Calculated properties

[GGA-PBEsol] lone Mn ad-atom on Rh(110): energy change on exchange with a surface atom = 0.159 eV